Relaxed structures from a DFT study of these cases:
- an O vacancy with added H near the interface of SiO2 on the polar faces of GaN
- an O vacancy near the interface of SiO2 on the polar faces of GaN

They can include metastable forms and reference structures, such as a clean host or a free molecule. Learned potentials proposed many of the starting structures, and made any amorphous part.

A periodic cell (Ga79H7N75O72Si33, charge +1), relaxed in HSE06:
266
Lattice="11.4786 0 0 -0.4415 11.4701 0 0.483 -0.349 25.1699" pbc="T T T"
N 2.258 8.748 0.33
N 8.411 7.173 0.513
N 0.099 6.459 0.597
N 4.564 11.053 0.581
N 9.358 4.148 0.65
N 6.223 4.82 0.729
N 3.216 5.672 0.674
N 5.372 7.946 0.672
N 1.848 0.351 0.774
N 0.985 3.409 0.805
N 10.665 9.504 0.79
N 7.681 10.3 0.834
N 10.286 1.142 0.875
N 7.17 1.877 0.89
N 4.07 2.65 0.932
Ga 1.871 6.987 1.232
Ga 10.205 7.688 1.23
Ga 4.054 9.293 1.197
Ga 3.671 0.813 1.312
Ga 11.097 4.685 1.323
Ga 7.982 5.382 1.254
Ga 7.153 8.507 1.337
Ga 0.986 10.001 1.27
Ga 6.724 0.068 1.381
Ga 8.952 2.388 1.412
Ga 2.74 3.93 1.406
Ga 4.982 6.141 1.367
Ga 0.546 1.628 1.454
Ga 5.84 3.123 1.512
Ga 9.418 10.845 1.476
N 8.025 5.45 3.233
N 1.864 6.992 3.197
N 10.22 7.72 3.203
N 4.053 9.267 3.186
N 0.989 10.009 3.231
N 6.715 0.077 3.332
N 3.637 0.84 3.293
N 2.736 3.931 3.332
N 11.118 4.686 3.267
N 4.954 6.208 3.295
N 7.151 8.492 3.272
N 0.556 1.627 3.374
N 8.921 2.399 3.359
N 5.83 3.146 3.419
N 9.382 10.8 3.391
Ga 1.877 0.323 3.937
Ga 9.345 4.199 3.942
Ga 3.185 5.717 3.932
Ga 0.088 6.477 3.886
Ga 8.472 7.214 3.922
Ga 5.376 8 3.916
Ga 2.312 8.763 3.903
Ga 10.706 9.492 3.916
Ga 4.504 11.037 3.94
Ga 10.256 1.128 3.996
Ga 7.158 1.861 3.996
Ga 4.047 2.628 3.983
Ga 0.97 3.427 3.963
Ga 6.282 4.948 3.974
Ga 7.599 10.275 3.964
N 0.094 6.484 5.848
N 1.858 0.338 5.889
N 10.245 1.127 5.937
N 7.136 1.883 5.927
N 4.041 2.653 5.931
N 0.965 3.427 5.892
N 9.338 4.211 5.887
N 6.269 4.964 5.914
N 3.196 5.718 5.872
N 8.472 7.238 5.878
N 5.389 8.006 5.879
N 2.317 8.78 5.857
N 10.708 9.513 5.863
N 7.598 10.286 5.911
N 4.507 11.051 5.902
Ga 3.615 0.857 6.542
Ga 0.553 1.638 6.531
Ga 8.902 2.42 6.522
Ga 2.716 3.952 6.549
Ga 11.115 4.692 6.513
Ga 1.876 6.992 6.488
Ga 10.235 7.752 6.522
Ga 0.977 10.032 6.537
Ga 9.382 10.782 6.523
Ga 6.72 0.097 6.553
Ga 5.818 3.181 6.554
Ga 8.018 5.473 6.583
Ga 4.949 6.229 6.573
Ga 7.153 8.508 6.558
Ga 4.077 9.269 6.551
N 8.878 2.434 8.447
N 1.902 7.002 8.411
N 6.729 0.119 8.509
N 3.606 0.872 8.499
N 0.555 1.645 8.479
N 5.8 3.208 8.501
N 2.689 3.972 8.494
N 11.109 4.684 8.451
N 7.993 5.486 8.542
N 4.955 6.238 8.537
N 10.227 7.765 8.475
N 7.163 8.526 8.52
N 4.095 9.277 8.521
N 0.974 10.043 8.503
N 9.402 10.778 8.47
Ga 10.221 1.147 8.991
Ga 0.129 6.488 8.983
Ga 7.121 1.936 9.135
Ga 4.02 2.703 9.085
Ga 9.336 4.205 9.117
Ga 2.299 8.758 9.109
Ga 7.639 10.315 9.143
Ga 4.516 11.089 9.091
Ga 1.838 0.356 9.153
Ga 0.94 3.427 9.175
Ga 3.183 5.735 9.192
Ga 8.475 7.255 9.199
Ga 5.43 7.994 9.203
Ga 10.711 9.511 9.189
Ga 6.235 4.957 9.266
N 0.2 6.503 10.844
N 10.178 1.169 10.864
N 3.958 2.716 10.994
N 2.336 8.773 11.046
N 7.078 1.969 11.08
N 9.321 4.217 11.05
N 3.201 5.729 11.125
N 7.704 10.365 11.085
N 4.499 11.115 11.091
N 1.839 0.367 11.17
N 0.864 3.406 11.187
N 8.478 7.269 11.179
N 5.459 8.042 11.226
N 6.195 4.948 11.279
N 10.759 9.475 11.255
Ga 3.623 0.957 11.534
Ga 4.081 9.304 11.466
Ga 8.885 2.424 11.634
Ga 11.075 4.826 11.586
Ga 6.766 0.164 11.659
Ga 0.383 1.565 11.688
Ga 10.325 7.573 11.659
Ga 9.505 10.906 11.652
Ga 5.682 3.124 11.839
Ga 2.672 3.963 11.841
Ga 7.998 5.449 11.811
Ga 1.864 6.981 11.772
Ga 7.247 8.633 11.89
Ga 1.078 10.018 11.88
Ga 4.892 6.26 11.984
O 10.647 6.053 13.034
O 11.05 0.458 13.152
H 1.661 7.028 13.293
O 6.707 0.013 13.422
O 9.073 2.175 13.413
O 4.89 2.447 13.407
H 2.577 3.932 13.377
O 8.227 5.384 13.606
O 1.696 9.958 13.581
O 7.421 9.086 13.656
O 4.797 6.445 13.807
Si 9.929 1.089 14.223
Si 9.656 5.653 14.273
Si 7.152 10.527 14.358
O 8.599 11.265 14.649
O 3.296 8.257 14.901
Si 2.538 9.677 14.917
Si 4.994 2.743 15.003
O 3.689 10.826 14.972
O 6.126 3.915 15.067
O 10.226 4.378 15.059
Si 4.002 6.827 15.162
O 9.743 6.94 15.258
O 10.683 1.832 15.449
O 2.834 5.72 15.45
O 6.252 10.472 15.709
O 5.478 1.425 15.811
O 3.632 3.257 15.76
O 1.069 3.668 15.925
Si 5.318 -0.178 15.973
Si 10.974 3.33 16.023
Si 2.51 4.343 16.233
O 7.536 6.032 16.155
H 1.373 0.71 16.33
Si 6.889 4.531 16.331
O 1.627 9.755 16.252
Si 8.728 7.121 16.488
O 4.905 6.961 16.554
O 8.517 8.723 16.673
O 10.633 10.417 16.714
O 7.966 3.442 16.831
Si 0.697 10.877 16.951
O 5.764 4.694 17.495
Si 9.302 9.909 17.465
O 4.43 10.926 17.485
O 10.413 3.41 17.557
O 8.283 11.133 17.74
O 2.397 4.767 17.808
Si 5.419 6.22 17.923
O 9.305 6.639 17.924
Si 8.894 3.328 18.154
O 1.075 11.009 18.535
O 6.777 6.719 18.714
O 9.819 9.424 18.935
Si 5.104 -0.16 19.026
O 8.646 1.962 18.97
O 4.24 6.182 19.032
Si 8.207 0.411 19.083
Si 8.276 6.154 19.081
O 8.461 4.543 19.152
Si 3.042 5.115 19.246
O 6.631 0.255 19.266
O 4.215 1.142 19.357
O 3.552 3.704 19.791
O 4.229 10.01 19.932
Si 1.419 0.121 20.038
O 1.821 1.692 20.15
Si 3.379 2.187 20.251
Si 9.761 10.214 20.349
O 2.085 5.771 20.422
O 2.15 8.362 20.407
O 8.446 11.147 20.367
O 8.714 6.778 20.499
O 11.429 -0.23 20.596
O 11.351 6.97 20.935
Si 3.047 9.621 20.944
O 2.037 10.868 21.04
Si 1.459 7.095 21.083
Si 9.868 7.413 21.404
O 9.778 9.022 21.445
O 3.983 2.221 21.742
O 5.437 0.032 22.281
O 3.433 9.104 22.453
Si 4.825 1.405 22.814
O 9.695 6.782 22.913
O 1.545 7.366 22.866
O 4.984 4.532 23.427
O 11.036 4.482 23.436
O 5.745 8.915 23.432
O 2.362 4.908 23.542
O 9.756 2.155 23.591
O 8.343 4.347 23.584
O 6.96 6.524 23.648
O 1.103 1.032 23.664
O 5.958 2.192 23.669
Si 2.467 8.611 23.663
O 7.778 -0.266 23.817
O 4.213 6.909 23.758
O 8.281 8.614 23.776
O 1.566 9.985 23.796
O 9.89 10.582 23.843
Ga 5.6 10.662 23.758
O 3.686 0.808 23.884
Ga 0.778 5.691 23.89
Si 9.758 3.694 24
Ga 6.599 3.945 23.959
Si 8.494 7.041 23.961
Ga 10.836 0.825 24.071
Si 3.799 5.333 24.062
Si 5.718 7.507 24.078
Si 2.273 0.096 24.179
Si 8.413 10.129 24.244
H 7.618 1.485 25.037
H 1.495 2.99 24.956
H 11.066 9.318 24.953
H 4.683 2.326 25.091

A periodic cell (Ga79H7N75O72Si33, net moment 1 μB), relaxed in HSE06:
266
Lattice="11.4786 0 0 -0.4415 11.4701 0 0.483 -0.349 25.1699" pbc="T T T"
N 2.291 8.846 0.435
N 8.433 7.218 0.521
N 4.583 11.112 0.629
N 9.364 4.187 0.708
N 3.205 5.728 0.73
N 0.1 6.479 0.725
N 5.388 8.01 0.706
N 6.232 4.882 0.761
N 10.697 9.564 0.829
N 1.877 0.451 0.852
N 10.299 1.189 0.911
N 7.183 1.926 0.914
N 0.994 3.466 0.858
N 7.707 10.349 0.856
N 4.094 2.722 0.986
Ga 4.052 9.347 1.23
Ga 7.997 5.437 1.271
Ga 1.863 7.063 1.266
Ga 10.238 7.738 1.257
Ga 7.175 8.55 1.342
Ga 1.018 10.081 1.317
Ga 6.748 0.115 1.401
Ga 3.704 0.882 1.362
Ga 8.964 2.434 1.44
Ga 2.745 3.993 1.449
Ga 11.107 4.739 1.367
Ga 4.978 6.199 1.383
Ga 0.55 1.698 1.499
Ga 5.865 3.185 1.537
Ga 9.443 10.889 1.497
N 10.233 7.777 3.245
N 4.074 9.318 3.228
N 3.662 0.891 3.34
N 11.13 4.724 3.324
N 8.042 5.498 3.26
N 4.968 6.257 3.321
N 1.881 7.048 3.25
N 7.171 8.538 3.289
N 1.006 10.069 3.28
N 6.737 0.121 3.356
N 0.568 1.677 3.42
N 8.937 2.44 3.392
N 5.852 3.193 3.448
N 2.749 3.979 3.378
N 9.402 10.846 3.419
Ga 0.103 6.524 3.902
Ga 8.491 7.262 3.938
Ga 5.395 8.05 3.928
Ga 2.331 8.815 3.932
Ga 10.727 9.541 3.945
Ga 1.895 0.376 3.965
Ga 10.273 1.171 4.022
Ga 7.176 1.903 4.013
Ga 4.067 2.681 4.006
Ga 0.982 3.474 3.998
Ga 9.358 4.243 3.963
Ga 6.299 4.999 3.983
Ga 3.198 5.772 3.951
Ga 7.621 10.316 3.975
Ga 4.527 11.08 3.963
N 1.88 0.38 5.917
N 7.159 1.917 5.947
N 0.982 3.462 5.928
N 9.355 4.246 5.913
N 6.289 5.004 5.928
N 3.213 5.763 5.896
N 0.112 6.522 5.875
N 8.491 7.277 5.899
N 5.41 8.049 5.898
N 2.335 8.827 5.892
N 10.733 9.556 5.896
N 7.621 10.323 5.927
N 4.53 11.09 5.926
N 10.271 1.163 5.968
N 4.062 2.694 5.954
Ga 8.925 2.453 6.533
Ga 11.132 4.732 6.526
Ga 1.891 7.037 6.501
Ga 10.256 7.79 6.532
Ga 9.401 10.818 6.539
Ga 6.741 0.129 6.564
Ga 3.636 0.894 6.552
Ga 0.58 1.672 6.56
Ga 5.843 3.218 6.554
Ga 2.735 3.994 6.555
Ga 8.037 5.51 6.588
Ga 4.968 6.271 6.571
Ga 7.173 8.546 6.566
Ga 4.097 9.311 6.569
Ga 1 10.08 6.569
N 1.916 7.043 8.427
N 6.751 0.138 8.519
N 3.629 0.902 8.502
N 0.593 1.668 8.515
N 8.907 2.454 8.46
N 5.83 3.23 8.501
N 2.705 4.009 8.495
N 11.127 4.715 8.469
N 4.975 6.27 8.534
N 10.25 7.797 8.486
N 7.185 8.555 8.528
N 4.114 9.315 8.542
N 1.003 10.09 8.543
N 9.423 10.808 8.488
N 8.017 5.509 8.551
Ga 10.255 1.172 9.001
Ga 0.146 6.519 8.992
Ga 7.149 1.949 9.122
Ga 4.037 2.728 9.06
Ga 9.358 4.223 9.119
Ga 2.32 8.794 9.13
Ga 4.532 11.133 9.114
Ga 1.893 0.396 9.216
Ga 0.962 3.458 9.179
Ga 6.251 4.985 9.24
Ga 3.2 5.771 9.173
Ga 8.499 7.282 9.19
Ga 5.449 8.026 9.195
Ga 10.736 9.543 9.198
Ga 7.662 10.34 9.154
N 10.219 1.187 10.875
N 3.977 2.761 10.946
N 0.212 6.524 10.856
N 7.109 1.961 11.069
N 9.342 4.214 11.055
N 3.212 5.766 11.098
N 2.363 8.803 11.075
N 7.731 10.373 11.1
N 4.519 11.155 11.096
N 0.884 3.431 11.199
N 8.5 7.272 11.165
N 5.474 8.059 11.209
N 10.782 9.49 11.243
N 1.915 0.412 11.264
N 6.204 4.961 11.256
Ga 4.116 9.345 11.457
Ga 8.909 2.422 11.636
Ga 11.091 4.844 11.589
Ga 6.786 0.163 11.677
Ga 3.73 1.048 11.717
Ga 0.42 1.576 11.691
Ga 5.706 3.123 11.729
Ga 10.338 7.598 11.655
Ga 9.529 10.913 11.658
Ga 2.701 3.998 11.785
Ga 8.01 5.455 11.769
Ga 1.881 7.005 11.771
Ga 4.898 6.28 11.946
Ga 7.262 8.623 11.865
Ga 1.092 10.041 11.9
O 10.626 6.04 13.04
O 10.969 0.369 13.159
O 4.871 2.087 13.221
H 2.707 3.922 13.316
H 1.66 6.97 13.286
O 6.626 -0.164 13.414
O 8.95 2.034 13.403
O 8.187 5.33 13.561
O 1.522 9.824 13.639
O 7.413 8.954 13.652
O 4.755 6.463 13.763
Si 9.824 0.964 14.216
Si 9.612 5.586 14.239
Si 7.082 10.374 14.361
O 8.499 11.152 14.671
Si 4.963 2.448 14.828
O 6.064 3.662 14.889
O 10.142 4.261 14.967
O 3.083 8.084 14.985
Si 2.391 9.537 14.951
O 3.598 10.632 14.965
Si 3.909 6.702 15.116
O 2.828 5.488 15.298
O 9.666 6.826 15.276
O 10.566 1.699 15.447
O 3.524 2.935 15.389
O 5.439 1.208 15.74
O 0.98 3.5 15.676
O 6.151 10.256 15.689
Si 10.891 3.214 15.932
Si 2.482 4.047 15.94
O 7.417 5.865 16.05
Si 4.787 11.082 15.974
Si 6.796 4.344 16.169
O 1.496 9.692 16.291
O 4.809 6.812 16.5
Si 8.581 6.967 16.45
O 7.9 3.304 16.711
O 8.331 8.56 16.652
O 10.45 10.235 16.663
Si 0.484 10.802 16.91
O 5.637 4.483 17.297
Si 9.114 9.757 17.433
O 10.344 3.334 17.471
O 2.534 4.218 17.521
O 4.324 10.771 17.488
O 8.078 10.968 17.691
Si 5.292 5.983 17.825
O 9.147 6.479 17.883
Si 8.813 3.196 18.052
H 0.442 7.474 18.407
O 0.846 11.001 18.488
O 6.623 6.465 18.663
O 8.554 1.816 18.836
O 4.075 5.885 18.875
O 9.643 9.311 18.906
Si 8.038 0.295 19.02
Si 2.861 4.814 18.964
Si 4.504 11.161 19.048
O 8.356 4.368 19.084
Si 8.142 5.977 19.053
O 6.462 0.191 19.24
O 4.02 0.979 19.348
O 1.584 5.55 19.603
Si 0.972 7.043 19.703
O 3.281 3.548 19.825
O 4.1 9.874 19.971
Si 1.247 -0.049 20.052
O 2.155 8.048 20.147
O 1.709 1.482 20.327
Si 3.248 2.031 20.3
Si 9.57 10.112 20.321
O 8.26 11.05 20.316
O 8.587 6.624 20.453
O 10.788 11.138 20.574
O 11.236 6.963 20.789
Si 2.862 9.306 20.869
O 1.79 10.509 20.939
Si 9.763 7.318 21.322
O 9.555 8.92 21.399
O 4.017 2.17 21.702
O 5.352 0.014 22.377
O 3.191 8.841 22.398
Si 4.855 1.453 22.848
O 9.605 6.747 22.847
O 5.674 8.944 23.435
O 4.912 4.461 23.523
O 11.039 4.595 23.548
O 1.101 7.641 23.538
O 6.055 2.223 23.62
O 9.786 2.226 23.627
O 8.348 4.397 23.647
O 2.316 5.026 23.576
O 1.12 1.162 23.745
O 6.945 6.557 23.679
O 7.778 -0.251 23.834
O 4.25 6.894 23.819
O 8.281 8.642 23.814
Si 2.291 8.676 23.756
O 1.696 10.194 23.844
O 9.899 10.639 23.846
Ga 5.599 10.679 23.819
Ga 0.752 5.887 23.93
O 3.702 1.036 23.979
Ga 6.594 3.995 23.984
Si 8.49 7.06 23.961
Ga 10.851 0.881 24.103
Si 9.779 3.764 24.053
Si 3.763 5.364 24.105
Si 5.705 7.545 24.11
Si 2.321 0.266 24.264
Si 8.433 10.163 24.26
H 1.492 3.066 25.007
H 11.123 9.334 24.984
H 7.628 1.543 25.06
H 4.655 2.394 25.142

A periodic cell (Ga79H7N75O72Si33, charge -1), relaxed in HSE06:
266
Lattice="11.4786 0 0 -0.4415 11.4701 0 0.483 -0.349 25.1699" pbc="T T T"
N 8.491 7.234 0.518
N 2.372 8.885 0.481
N 4.643 11.135 0.634
N 9.426 4.208 0.711
N 5.446 8.032 0.719
N 6.305 4.902 0.77
N 3.282 5.747 0.751
N 10.752 9.608 0.843
N 1.934 0.475 0.862
N 10.35 1.218 0.912
N 7.239 1.95 0.913
N 1.058 3.49 0.857
N 7.764 10.372 0.861
N 4.149 2.748 0.985
N 0.158 6.54 0.995
Ga 1.9 7.08 1.242
Ga 11.18 4.797 1.316
Ga 8.072 5.462 1.275
Ga 10.308 7.767 1.252
Ga 7.24 8.565 1.337
Ga 4.114 9.371 1.251
Ga 1.073 10.102 1.337
Ga 6.805 0.14 1.397
Ga 3.76 0.908 1.36
Ga 9.021 2.471 1.438
Ga 5.044 6.219 1.395
Ga 0.605 1.736 1.49
Ga 5.92 3.211 1.538
Ga 2.794 4.024 1.459
Ga 9.498 10.92 1.502
N 4.127 9.356 3.247
N 3.712 0.925 3.342
N 11.171 4.726 3.336
N 8.093 5.534 3.271
N 5.025 6.285 3.335
N 1.968 7.086 3.282
N 10.25 7.843 3.286
N 7.211 8.571 3.292
N 1.052 10.101 3.301
N 6.782 0.157 3.356
N 0.616 1.708 3.417
N 8.975 2.474 3.394
N 2.799 4.01 3.392
N 9.444 10.889 3.428
N 5.898 3.224 3.451
Ga 0.15 6.557 3.798
Ga 8.534 7.301 3.948
Ga 5.44 8.081 3.928
Ga 2.38 8.841 3.939
Ga 1.94 0.411 3.955
Ga 10.318 1.214 4.011
Ga 7.221 1.936 4.009
Ga 4.112 2.715 4.004
Ga 1.021 3.51 3.996
Ga 9.414 4.278 3.96
Ga 6.353 5.03 3.983
Ga 3.246 5.809 3.959
Ga 10.765 9.578 3.956
Ga 7.664 10.349 3.966
Ga 4.575 11.115 3.963
N 0.142 6.562 5.849
N 1.919 0.425 5.912
N 7.192 1.954 5.949
N 1.019 3.5 5.935
N 9.386 4.286 5.921
N 6.322 5.04 5.935
N 3.249 5.8 5.913
N 8.518 7.315 5.921
N 5.442 8.085 5.905
N 2.371 8.863 5.908
N 10.765 9.602 5.917
N 7.648 10.362 5.925
N 4.566 11.127 5.93
N 10.303 1.209 5.962
N 4.102 2.732 5.957
Ga 3.672 0.934 6.543
Ga 0.613 1.713 6.546
Ga 8.957 2.496 6.525
Ga 2.77 4.032 6.548
Ga 11.169 4.785 6.507
Ga 1.904 7.067 6.491
Ga 10.298 7.818 6.515
Ga 1.042 10.125 6.549
Ga 9.425 10.868 6.519
Ga 6.773 0.17 6.561
Ga 5.879 3.257 6.553
Ga 8.068 5.544 6.586
Ga 4.999 6.306 6.572
Ga 7.201 8.588 6.56
Ga 4.13 9.348 6.565
N 1.914 7.075 8.44
N 6.771 0.185 8.523
N 3.66 0.948 8.496
N 0.614 1.706 8.503
N 8.925 2.5 8.454
N 5.859 3.276 8.507
N 2.733 4.049 8.489
N 11.151 4.762 8.467
N 4.993 6.311 8.542
N 10.272 7.842 8.501
N 7.195 8.605 8.531
N 4.134 9.356 8.543
N 1.039 10.144 8.522
N 9.426 10.871 8.47
N 8.033 5.548 8.557
Ga 10.274 1.228 8.988
Ga 0.157 6.548 9.029
Ga 7.174 1.995 9.127
Ga 4.064 2.772 9.051
Ga 9.385 4.263 9.115
Ga 2.337 8.831 9.11
Ga 10.758 9.628 9.116
Ga 7.676 10.388 9.149
Ga 4.552 11.175 9.111
Ga 1.924 0.447 9.195
Ga 0.987 3.498 9.157
Ga 6.268 5.03 9.249
Ga 3.213 5.811 9.169
Ga 8.499 7.323 9.155
Ga 5.458 8.066 9.194
N 10.232 1.251 10.865
N 4.002 2.808 10.934
N 0.155 6.563 10.938
N 9.355 4.247 11.04
N 7.123 2.006 11.085
N 3.196 5.815 11.095
N 2.363 8.836 11.051
N 10.798 9.611 11.148
N 7.74 10.417 11.1
N 4.531 11.193 11.094
N 1.942 0.463 11.244
N 0.915 3.458 11.153
N 8.499 7.328 11.161
N 5.469 8.096 11.21
N 6.213 5.019 11.284
Ga 10.313 7.791 11.425
Ga 4.112 9.386 11.447
Ga 9.53 10.988 11.635
Ga 6.791 0.205 11.682
Ga 3.751 1.098 11.727
Ga 0.446 1.623 11.651
Ga 8.924 2.469 11.657
Ga 5.716 3.169 11.723
Ga 11.107 4.822 11.654
Ga 2.709 4.035 11.763
Ga 8.044 5.49 11.764
Ga 1.868 7.052 11.797
Ga 1.106 10.101 11.842
Ga 7.244 8.671 11.858
Ga 4.874 6.328 11.964
O 10.986 0.356 13.136
O 4.804 2.055 13.206
H 2.728 3.954 13.291
O 10.949 5.495 13.33
H 1.676 7.038 13.307
O 6.655 -0.091 13.427
O 9.003 2.027 13.416
O 8.3 5.3 13.523
O 7.338 8.967 13.648
O 1.492 9.8 13.568
O 4.614 6.555 13.773
Si 9.855 0.926 14.22
Si 9.693 5.4 14.314
Si 7.07 10.397 14.358
O 8.52 11.109 14.65
Si 4.852 2.42 14.815
O 3.659 10.534 14.813
O 5.979 3.612 14.869
Si 2.342 9.577 14.896
Si 3.754 6.709 15.135
O 2.875 8.069 15.112
O 3.396 2.912 15.332
O 9.851 4.132 15.283
O 2.709 5.458 15.277
O 9.66 6.729 15.268
O 10.575 1.592 15.496
O 5.294 1.181 15.746
O 0.835 3.494 15.724
O 6.148 10.299 15.695
Si 2.357 4.018 15.919
Si 4.728 11.039 15.93
O 7.332 5.802 15.993
Si 10.779 3.097 16.068
Si 6.702 4.294 16.161
O 1.485 10.064 16.157
Si 8.526 6.874 16.403
O 4.663 6.786 16.515
O 8.251 8.47 16.618
O 10.426 10.051 16.698
O 7.753 3.236 16.767
O 5.505 4.446 17.247
Si 0.439 9.857 17.347
Si 9.029 9.661 17.416
O 4.188 10.661 17.408
O 2.459 4.158 17.495
O 10.22 3.111 17.611
O 8.05 10.923 17.659
Si 5.15 5.926 17.816
O 9.026 6.387 17.862
H 0.577 8.512 17.914
Si 8.654 3.104 18.111
O 0.774 10.974 18.487
O 6.492 6.406 18.623
O 8.285 1.743 18.882
O 3.959 5.789 18.894
O 9.517 9.238 18.912
Si 7.912 0.181 18.996
Si 2.749 4.708 18.958
Si 8.004 5.92 19.033
Si 4.37 10.984 18.99
O 8.227 4.312 19.118
O 6.352 -0.083 19.176
O 3.961 0.839 19.343
O 1.441 5.397 19.584
O 3.184 3.41 19.772
O 3.916 9.693 19.888
Si 1.175 -0.169 20.077
Si 3.223 1.91 20.304
Si 9.465 10.066 20.314
O 8.155 10.996 20.305
O 1.7 1.329 20.416
O 8.373 6.614 20.433
O 2.059 7.775 20.372
O 10.978 6.967 20.457
O 10.69 11.085 20.556
Si 1.057 6.516 20.706
Si 2.762 9.132 20.911
O 1.642 10.291 20.933
Si 9.607 7.289 21.232
O 9.426 8.887 21.395
O 4.061 2.123 21.659
O 5.411 0.005 22.369
O 3.22 8.826 22.441
Si 4.91 1.447 22.832
O 9.577 6.714 22.759
Ga 0.982 5.809 22.97
O 5.731 8.946 23.439
O 5.024 4.497 23.533
O 6.108 2.235 23.588
O 9.892 2.281 23.603
O 11.156 4.675 23.647
O 2.431 4.898 23.63
O 1.181 1.155 23.739
O 8.436 4.424 23.651
O 6.994 6.571 23.693
O 1.213 7.567 23.718
O 7.83 -0.251 23.831
O 4.295 6.897 23.839
O 8.365 8.646 23.834
Si 2.347 8.66 23.829
Ga 5.65 10.681 23.823
O 9.95 10.669 23.838
O 1.749 10.189 23.872
O 3.761 1.034 23.969
Ga 6.687 4.003 23.988
Si 8.549 7.055 23.954
Ga 10.909 0.909 24.106
Si 9.889 3.817 24.056
Si 3.845 5.351 24.137
Si 5.752 7.551 24.126
Si 2.378 0.265 24.274
Si 8.494 10.173 24.263
H 1.573 3.134 25.004
H 11.189 9.369 24.998
H 7.682 1.566 25.059
H 4.701 2.424 25.141
